Computed values

formula  system  method  remark  result
W_2 cluster on α-cristobalite SiO2(101) functionalized with F at 4.9 per nm²  lowest heaped or upright form  r2SCAN+rVV10  -  minimum W–W distance within the cluster 2.10 Å; nearest-neighbour distance to surface O 3.10 Å; qB(cluster) 0.09 e; net spin magnetization of the cluster by Hirshfeld partitioning 0.2 μ_B; E_adh (vs. isolated cluster at its as-adsorbed geometry, positive if bound) 0.29 eV
3-atom W cluster on TiN(111), with a full layer of O in the places of the next N, and H on one O in three  lowest heaped or upright form  r2SCAN+rVV10  an idealized termination  minimum W–W distance within the cluster 2.27 Å; nearest-neighbour distance to surface O 2.01 Å; qB(cluster) 0.85 e; net spin magnetization of the cluster by Hirshfeld partitioning 0.9 μ_B; E_adh (vs. isolated cluster at its as-adsorbed geometry, positive if bound) 3.74 eV
a 2-atom W cluster on hydroxylated α-Al2O3(0001), with 15.3 bridging OH per nm²  lowest heaped or upright form  r2SCAN+rVV10  may include a change of the surface itself  minimum W–W distance within the cluster 2.14 Å; nearest-neighbour distance to surface O 2.29 Å; qB(cluster) 0.04 e; net spin magnetization of the cluster by Hirshfeld partitioning 0.1 μ_B; E_adh (vs. isolated cluster at its as-adsorbed geometry, positive if bound) 1.74 eV
5-atom tungsten nucleus on the clean α-MoO3(010) surface  lowest flat-lying form  r2SCAN+rVV10  -  minimum W–W distance within the cluster 2.44 Å; nearest-neighbour distance to surface O 1.85 Å; qB(cluster) 5.91 e; net spin magnetization of the cluster by Hirshfeld partitioning 0.0 μ_B; E_adh (vs. isolated cluster at its as-adsorbed geometry, positive if bound) 18.11 eV
a 3-atom W cluster on bare cubic TaN(100), distorted  lowest flat-lying form  PBEsol  a soft, vacancy-free slab, unlike the real crystal  minimum W–W distance within the cluster 2.46 Å; nearest-neighbour distance to surface N 1.95 Å; qB(cluster) 0.17 e; net spin magnetization of the cluster by Hirshfeld partitioning 0.0 μ_B; E_adh (vs. isolated cluster at its as-adsorbed geometry, positive if bound) 11.64 eV
W4 on S-deficient monolayer MoS2 (freestanding, one S vacancy per 16 top S sites)  lowest flat-lying form  r2SCAN+rVV10  the flat form isn't level  minimum W–W distance within the cluster 2.28 Å; nearest-neighbour distance to surface S 2.34 Å; qB(cluster) 1.43 e; net spin magnetization of the cluster by Hirshfeld partitioning 0.0 μ_B; E_adh (vs. isolated cluster at its as-adsorbed geometry, positive if bound) 7.65 eV
2-atom W cluster on Ru(0001), with a full layer of H in fcc hollows  lowest form found, including any reaction with the surface  r2SCAN+rVV10  it reacts with the surface, and a lower structure may well be missing  minimum W–W distance within the cluster 2.55 Å; nearest-neighbour distance to surface H 1.75 Å; qB(cluster) 2.19 e; net spin magnetization of the cluster by Hirshfeld partitioning 0.0 μ_B; E_adh (vs. isolated cluster at its as-adsorbed geometry, positive if bound) 9.48 eV
W_n cluster (n = 3) on Si(100)-(2×1) precovered with one NH2 + H pair per dimer, all NH2 on a single side of the dimer row  lowest form found, including any reaction with the surface  r2SCAN+rVV10  an atom lies within the surface; it reacts with the surface, and a lower structure may well be missing  minimum W–W distance within the cluster 2.40 Å; nearest-neighbour distance to surface H 1.79 Å; net spin magnetization of the cluster by Hirshfeld partitioning 0.0 μ_B; E_adh (vs. isolated cluster at its as-adsorbed geometry, positive if bound) 10.46 eV
W ad-cluster of 6 atoms on Ag(111)  lowest heaped or upright form  r2SCAN+rVV10  -  minimum W–W distance within the cluster 2.38 Å; nearest-neighbour distance to surface Ag 2.71 Å; qB(cluster) 1.07 e; net spin magnetization of the cluster by Hirshfeld partitioning 0.8 μ_B; E_adh (vs. isolated cluster at its as-adsorbed geometry, positive if bound) 8.09 eV
cluster of 5 W atoms on W(110)  lowest flat-lying form  r2SCAN+rVV10  -  minimum W–W distance within the cluster 2.53 Å; nearest-neighbour distance to surface W 2.47 Å; qB(cluster) -0.66 e; net spin magnetization of the cluster by Hirshfeld partitioning 0.0 μ_B; E_adh (vs. isolated cluster at its as-adsorbed geometry, positive if bound) 23.80 eV